Simulation summary

formula & space group & method & net magnetic moment μ [μ_B/atom] \\
\hline
BaPRh & P2$_1$3 & r2SCAN+rVV10 & 0.0 \\
Cs2AgBSe4 & C2 & r2SCAN+rVV10 & 0.0 \\